DFT results

triclinic C10H10Br2N2 (P-1), external pressure of 2 GPa
functional: r2SCAN+D3(BJ)
remark: without LO-TO splitting
maximum zone-center phonon frequency (no LO-TO splitting): 3243 cm^-1

monoclinic AuMnS2 (P2/c)
functional: DFT-PBEsol
remark: without LO-TO splitting
maximum zone-center phonon frequency (no LO-TO splitting): 412 cm^-1

monoclinic Hf4N3 (C2/m)
functional: DFT-PBEsol
remark: without LO-TO splitting
maximum zone-center phonon frequency (no LO-TO splitting): 569 cm^-1

Ni6N (P-31m)
functional: MACE-MPA-0 (machine-learned potential)
remark: without LO-TO splitting
maximum zone-center phonon frequency (no LO-TO splitting): 562 cm^-1